Within DFT (r2SCAN), Cl trapped at a vacancy of C in Ti2AlC (P63/mmc) (Cl next to 6 Ti) is found to have a closest Cl-Ti contact of 2.28 Å and a d(Cl–V_C) with the vacancy at the nearest ideal C site of 0.00 Å.